Simulation summary

formula & symmetry & case & method & distance from As to O (the 4th nearest O among the neighbors of As and of its starting site) [Å] & stretching force constant between As and O (the 4th nearest O among the neighbors of As and of its starting site) [eV/Å²] & distance from As to Hf (the 4th nearest Hf among the neighbors of As and of its starting site) [Å] & stretching force constant between As and Hf (the 4th nearest Hf among the neighbors of As and of its starting site) [eV/Å²] \\
\hline
monoclinic hafnium dioxide & P2$_{1}$/c & As atom occupying an O lattice site (AsO), threefold O site, charge +1, As relaxed off the site, like an interstitial beside a vacancy & hybrid DFT (HSE06) & 3.14 & 0.9 & 3.18 & 1.0 \\